Ag2CdGeS4 (I-42m), Mn substituting for Ag, 1 in 8 / DD-RSH-CAM (remark: doubtful: the moment doesn't fit the electron count, so bands are partly filled on this k-mesh) / theoretical widest gap near the Fermi level: 1.547 eV / theoretical gap between filled and empty levels: 0.000 eV / net spin moment of the cell: 4.5 μB / largest spin moment on one atom: 4.595 μB; vs lab value: undoped Ag2CdGeS4 (orthorhombic): band gap = 2.32 eV
PtPd5GeSi2 (Amm2), (010) surface, 5.6 Å film / HSE12s / theoretical band gap: 0.00 eV
IrLa3Ni2Sn3 (P-62m, hexagonal), (10-10) facet, 12.8 Å film / BEEF-vdW / work function: 2.93 eV
Bi2Cl2STe (P3m1, trigonal) / r2SCAN+D3(BJ) / lattice constant a: 4.144 Å / lattice constant c: 12.32 Å